Calculated properties

At the r2SCAN meta-GGA level, PbBa2TeO6 (space group C2/m, No. 12) shows a density of 7.21 g/cm³, an energy above competing phases of -17 meV/atom and a cohesive energy of 4.73 eV/atom.

According to r2SCAN meta-GGA, double perovskite BiNaCs2F6 has a density of 5.29 g/cm³, an energy above competing phases of -18 meV/atom and a cohesive energy of 3.86 eV/atom.

At the DFT (PBE) level, PbPdGd (space group P-62m, No. 189) shows a density of 11.01 g/cm³, an energy above competing phases of -34 meV/atom, a cohesive energy of 4.17 eV/atom and a states at Fermi level of 0.52 per eV per atom.

According to r2SCAN meta-GGA, Ta2SrCs2O7 (space group I4/mmm, No. 139) has a density of 7.05 g/cm³ and a cohesive energy of 6.21 eV/atom.

At the r²SCAN+rVV10 level, BiNa2Sb (space group P4/mmm, No. 123) shows a density of 5.89 g/cm³, an energy above competing phases of 17 meV/atom, a cohesive energy of 2.30 eV/atom and a states at Fermi level of 0.30 per eV per atom.

According to r2SCAN meta-GGA, GaTcTi2 (space group Fm-3m, No. 225) has a density of 7.23 g/cm³, a cohesive energy of 5.15 eV/atom and a states at Fermi level of 0.43 per eV per atom.

At the DFT (PBE) level, AlCuMg2Ge2 (space group P-4m2, No. 115) shows a density of 4.40 g/cm³, an energy above competing phases of 71 meV/atom, a cohesive energy of 3.04 eV/atom and a states at Fermi level of 0.30 per eV per atom.

At the r2SCAN meta-GGA level, LuLiSi2N4 (space group P21, No. 4) shows a density of 5.52 g/cm³ and a cohesive energy of 5.70 eV/atom.